[HSE06] Be3MgS4 in I-42m, tetragonal: formation energy = -1.23 eV atom⁻¹
[r2SCAN] Be16Ni30CsAs2 in P4/mmm, tetragonal: formation energy = -0.32 eV atom⁻¹
[HSEsol] Mg11InSe8S4 in P1, no spin: formation energy = -1.35 eV atom⁻¹
[r2SCAN] Y2NaS3 in C2/m, monoclinic: formation energy = -2.18 eV atom⁻¹
[r2SCAN+rVV10] In25Se24 in Cm: formation energy = -0.58 eV atom⁻¹
[r2SCAN] SnNbTaC in P63/mmc, hexagonal: formation energy = -0.43 eV atom⁻¹
[r2SCAN] double perovskite OsSr2LiO6: formation energy = -2.25 eV atom⁻¹
[r2SCANh] Mn3Si in I4/mmm, tetragonal: formation energy = -0.11 eV atom⁻¹; vs measured: Mn3Si (Fm-3m): formation enthalpy -103 kJ/mol, or -0.268 eV/atom (298 K)
[HSE06] BiGeSbO6 in P312, trigonal: formation energy = -1.47 eV atom⁻¹
[r2SCAN] Ni3GeSi5 in P4/nmm: formation energy = -0.31 eV atom⁻¹
[r2SCAN] Mg2Ag2SrLi4Na3Te8 in Pm, monoclinic: formation energy = -0.98 eV atom⁻¹
[r2SCAN] TlBa2Ga3Te2Se6 in P2/m: formation energy = -1.10 eV atom⁻¹